First-principles data

α-cristobalite SiO2(101) with 4.9 single silanols per nm², C atom (in C3H8ClOSi; bonded to 2 H, C and Si) of the adsorbed product of the step O-Si(nPr)Cl2* + H2O → O-Si(nPr)Cl(OH)* + HCl (earlier: Si(nPr)Cl3 binds at O-H and loses Cl as HCl), coverage 0.61 per nm² by PBEsol ΔSCF on r2SCAN+rVV10 geometries (remark: its lab check passed, but had no case like this; the product may have lower forms) => BE(C 1s) relative to E_vac of the surface prior to adsorption (single-line experimental calibration) 290.01 eV